DFT results

| formula | system | theory | remark | result |
|---|---|---|---|---|
| polar orthorhombic Hf0.5Zr0.5O2 doped with 6.25% La (cation-site basis) with both compensating (1.56%) and uncompensated (1.56%) vacancies on the O sites | fully relaxed at zero stress, one Hf15Zr15La2O62 special quasirandom structure, uniform switching path that exchanges the polar and spacer layers | DFT-r2SCAN | not checked against measurements | activation barrier for ferroelectric switching 59.1 meV per formula unit; energy difference between the reversed and initial states at fixed dopant positions 31.2 meV per formula unit; switched charge density along c divided by two (P_s) 44.5 μC/cm² |
| polar orthorhombic (Pca21) Hf0.5Zr0.5O2 with Lu on 6.25% of the cation sites and compensating vacancies on 1.56% of the O sites | (111) film at -2% biaxial strain, one quasi-random Hf15Zr15Lu2O63 cell, uniform polarization reversal through the tetragonal structure | DFT-PBEsol | not checked against measurements | activation barrier for ferroelectric switching 39.4 meV per formula unit; energy difference between the reversed and initial states at fixed dopant positions 11.6 meV per formula unit; switched charge density along c divided by two (P_s) 53.0 μC/cm² |
| polar o-HfO2 co-doped on the cation sublattice with Y (6.25%) and Mo (3.12%) | fully relaxed at zero stress, one Hf29Y2MoO64 special quasirandom structure, uniform switching path that exchanges the polar and spacer layers | DFT-PBEsol | not checked against measurements; another path to the same state is lower | activation barrier for ferroelectric switching 80.1 meV per formula unit |
| polar orthorhombic (Pca21) HfO2 with Er on 6.25% of the cation sites and compensating vacancies on 1.56% of the O sites | (001) film at 0% biaxial strain, one quasi-random Hf30Er2O63 cell, uniform polarization reversal with oxygen crossing the cation planes, through Pbcm | HSE06 on r2SCAN+rVV10 geometries | not checked against measurements | activation barrier for ferroelectric switching 194.6 meV per formula unit |
| polar orthorhombic (Pca21) HfO2 with Y on 12.5% of the cation sites and compensating vacancies on 3.12% of the O sites, with the dopants clustered on neighbouring sites | stress-free, Hf28Y4O62 cell, uniform polarization reversal with oxygen crossing the cation planes, through Pbcm | DFT (LDA) | not checked against measurements | activation barrier for ferroelectric switching 176.8 meV per formula unit; energy difference between the reversed and initial states at fixed dopant positions 13.3 meV per formula unit; switched charge density along c divided by two (P_s) 71.9 μC/cm² |
| wurtzite GaN co-doped with Be (16.7% of cation sites) and Zr (16.7% of cation sites) | 0 GPa, one Ga32Be8Zr8N48 quasirandom supercell, lowest of the unconstrained ferroelectric switching paths found, 48 formula units | DFT (LDA) | not checked against measurements | activation barrier for ferroelectric switching 75.5 meV per formula unit |
| polar orthorhombic (Pca21) Hf0.5Zr0.5O2 | film orientation (101), biaxial strain +3%, one Hf16Zr16O64 SQS, switching path: uniform, polar ↔ spacer layer swap | r2SCAN+rVV10 | not checked against measurements; probably an upper bound; the band's highest image may be no saddle; another path to the same state is lower | activation barrier for ferroelectric switching 67.8 meV per formula unit |
| polar orthorhombic (Pca21) HfO2 with Ho on 6.25% of the cation sites and compensating vacancies on 1.56% of the O sites | stress-free, one quasi-random Hf30Ho2O63 cell, uniform polarization reversal with the polar and spacer layers swapping roles | r2SCAN+rVV10 | not checked against measurements; another path to the same state is lower | activation barrier for ferroelectric switching 96.9 meV per formula unit |
| wurtzite ZnO co-doped with Li (8.33% of cation sites) and Al (8.33% of cation sites) | 0 GPa, one Zn40Li4Al4O48 quasirandom supercell, lowest of the unconstrained ferroelectric switching paths found, 48 formula units | r2SCAN+rVV10 | not checked against measurements | activation barrier for ferroelectric switching 48.3 meV per formula unit |
| polar orthorhombic (Pca21) Hf0.25Zr0.75O2 with Mg on 6.25% of the cation sites and compensating vacancies on 3.12% of the O sites | stress-free, one quasi-random Zr23Hf7Mg2O62 cell, uniform polarization reversal with the polar and spacer layers swapping roles | DFT-PBEsol | not checked against measurements | activation barrier for ferroelectric switching 45.0 meV per formula unit; energy difference between the reversed and initial states at fixed dopant positions 37.1 meV per formula unit; switched charge density along c divided by two (P_s) 45.4 μC/cm² |
| polar orthorhombic (Pca21) HfO2 with La on 3.12% of the cation sites and P on 3.12% of the cation sites | stress-free, one quasi-random Hf30LaPO64 cell, lowest unconstrained path found for polarization reversal in 32 formula units | HSE06 on r2SCAN+rVV10 geometries | not checked against measurements | activation barrier for ferroelectric switching 30.4 meV per formula unit |
| wurtzite GaN co-doped with Zn (16.7% of cation sites) and Zr (16.7% of cation sites) | (0001) film, equibiaxial strain 0%, one SQS realization (Ga32Zn8Zr8N48), lowest unconstrained path found for polarization switching in 48 f.u. | r2SCAN+rVV10 | not checked against measurements | activation barrier for ferroelectric switching 88.1 meV per formula unit |
| polar Pca2₁ HfO2 containing Gd on 6.25% of cation sites together with compensating O-site vacancies on 1.56% of O sites | film orientation (001), biaxial strain -2%, one Hf30Gd2O63 SQS, switching path: uniform, polar ↔ spacer layer swap | DFT (LDA) | not checked against measurements | activation barrier for ferroelectric switching 60.5 meV per formula unit; energy difference between the reversed and initial states at fixed dopant positions 26.2 meV per formula unit; switched charge density along c divided by two (P_s) 56.0 μC/cm² |
| wurtzite ZnO doped with 25% Be on the cation sites | (0001) film, equibiaxial strain -2%, one SQS realization (Zn36Be12O48), lowest unconstrained path found for polarization switching in 48 f.u. | DFT-r2SCAN | not checked against measurements | activation barrier for ferroelectric switching 49.3 meV per formula unit |
| polar Pca2₁ ZrO2 containing In on 6.25% of cation sites together with compensating O-site vacancies on 1.56% of O sites | (001) film, +2% biaxial strain, Zr30In2O63 SQS cell, homogeneous polarization switching via the tetragonal phase | DFT-r2SCAN | not checked against measurements; the tetragonal structure is no minimum here, so the path may pass by others | activation barrier for ferroelectric switching 28.0 meV per formula unit; energy difference between the reversed and initial states at fixed dopant positions 2.2 meV per formula unit; switched charge density along c divided by two (P_s) 39.4 μC/cm² |
| polar Pca2₁ Hf0.5Zr0.5O2 containing Sc on 12.5% of cation sites together with compensating O-site vacancies on 3.12% of O sites | (001) film, equibiaxial strain 0%, one SQS realization (Hf14Zr14Sc4O62), lowest unconstrained path found for polarization switching in 32 f.u. | DFT-r2SCAN | not checked against measurements | activation barrier for ferroelectric switching 24.8 meV per formula unit |
| wurtzite AlN co-doped with Sr (8.33% of cation sites) and Si (8.33% of cation sites) | 0 GPa, one Al40Sr4Si4N48 quasirandom supercell, spatially uniform +P to −P switching through P6_3/mmc | DFT-r2SCAN | not checked against measurements | activation barrier for ferroelectric switching 329.8 meV per formula unit; energy difference between the reversed and initial states at fixed dopant positions 1.2 meV per formula unit; switched charge density along c divided by two (P_s) 131.1 μC/cm² |
| polar Pca2₁ Hf0.25Zr0.75O2 containing Ga on 12.5% of cation sites together with compensating O-site vacancies on 3.12% of O sites | zero stress, single Zr21Hf7Ga4O62 SQS, homogeneous polarization switching via Pbcm, O ions crossing the cation planes | DFT-PBEsol | not checked against measurements; the polar phase is strongly distorted; includes an atom's hop to another site | activation barrier for ferroelectric switching 137.0 meV per formula unit; energy difference between the reversed and initial states at fixed dopant positions 17.0 meV per formula unit; switched charge density along c divided by two (P_s) 76.2 μC/cm² |
| w-AlN with 6.25% O on the anion sublattice and 2.08% compensating vacancies on the cation sublattice | (0001) film at 0% biaxial strain, Al47N45O3 cell, uniform polarization reversal through the layered hexagonal structure | DFT-PBEsol | not checked against measurements | activation barrier for ferroelectric switching 365.5 meV per formula unit; energy difference between the reversed and initial states at fixed dopant positions 0.0 meV per formula unit |
| wurtzite GaN with Be on 25% of the cation sites and Si on 25% of the cation sites | stress-free, one quasi-random Ga24Be12Si12N48 cell, uniform polarization reversal through the layered hexagonal structure | DFT-r2SCAN | not checked against measurements | activation barrier for ferroelectric switching 486.5 meV per formula unit; energy difference between the reversed and initial states at fixed dopant positions -2.8 meV per formula unit; switched charge density along c divided by two (P_s) 146.5 μC/cm² |
| polar orthorhombic ZrO2 (S.G. 29, Pca21), 3.12% O site vacancies, uncompensated | (001) film, +2% biaxial, Zr32O62 cell, uniform switching via Pbcm (O across cation planes) | DFT (LDA) | not checked against measurements | activation barrier for ferroelectric switching 89.7 meV per formula unit; energy difference between the reversed and initial states at fixed dopant positions 2.5 meV per formula unit; switched charge density along c divided by two (P_s) 63.9 μC/cm² |
| polar orthorhombic HfO2 doped with 6.25% La (cation-site basis) with both compensating (1.56%) and uncompensated (1.56%) vacancies on the O sites | zero stress, single Hf30La2O62 SQS, homogeneous polarization switching via Pbcm, O ions crossing the cation planes | DFT (LDA) | not checked against measurements; an electronic state is unsure; a structure wasn't relaxed in its final electronic state; sensitive to the k-mesh or electronic state | activation barrier for ferroelectric switching 139.2 meV per formula unit; energy difference between the reversed and initial states at fixed dopant positions -0.4 meV per formula unit |
| polar o-ZrO2 co-doped on the cation sublattice with Si (3.12%) and Ce (3.12%) | 0 GPa, one Zr30SiCeO64 quasirandom supercell, lowest of the unconstrained ferroelectric switching paths found, 32 formula units | DFT-r2SCAN | not checked against measurements; the path passes a structure below both polar states; its saddle is one of uniform reversal | activation barrier for ferroelectric switching 1.3 meV per formula unit |
| polar orthorhombic (Pca21) Hf0.5Zr0.5O2 with Al on 6.25% of the cation sites, Ti on 3.12% of the cation sites and compensating vacancies on 1.56% of the O sites | stress-free, one quasi-random Zr15Hf14Al2TiO63 cell, uniform polarization reversal with the polar and spacer layers swapping roles | DFT-r2SCAN | not checked against measurements | activation barrier for ferroelectric switching 31.9 meV per formula unit; energy difference between the reversed and initial states at fixed dopant positions 19.0 meV per formula unit; switched charge density along c divided by two (P_s) 36.9 μC/cm² |